Computed values

Crystal  Space group  Theory  Remark  Enthalpy of formation [eV/atom]
MgIn<sub>2</sub>Te<sub>4</sub>  Ama2, No. 40  AM05  doubtful: it includes the strain energy of another functional's geometry  -0.43
C6H6N2O4S  Cc  LDA  doubtful: it includes the strain energy of another functional's geometry  -0.40
ZnAu<sub>2</sub>Ga  P6<sub>3</sub>/mmc, No. 194  PBEsol  -  -0.16
MnCoPt<sub>6</sub>Ni  Fmm2, No. 42  HSE06  doubtful: it includes the strain energy of another functional's geometry  -0.43
ordered PbHgSe<sub>0.5</sub>Te<sub>0.75</sub>S<sub>0.75</sub>  Pm, No. 6  PBEsol  -  -0.24
Mg<sub>2</sub>In<sub>2</sub>S<sub>3</sub>Te<sub>2</sub>  P-3m1, No. 164  rSCAN  doubtful: it includes the strain energy of another functional's geometry  -0.98
Sn3GeS4Se4  P2/m  PET-MAD-S 1.6+D3(BJ) (machine-learned potential)  -  -0.44
ZnBH<sub>5</sub>  C2/c, No. 15  SevenNet-l3i5 (machine-learned potential)  doubtful: it relaxed to a cell whose proportions differ from the given one's by over 8%  0.05
Mg<sub>2</sub>Hg<sub>4</sub>Se<sub>4</sub>TeS  Cm, No. 8  PET-OMat-S (machine-learned potential)  -  -0.50
YFeI  P-3m1, No. 164  vdW-DF2  -  -0.93
NaAgIn<sub>2</sub>Se<sub>4</sub>  Ama2, No. 40  r2SCAN  doubtful: it includes the strain energy of another functional's geometry  -0.69
Pt<sub>3</sub>Si<sub>4</sub>  C2/m, No. 12  MACE-MPA-0 (machine-learned potential)  -  -0.55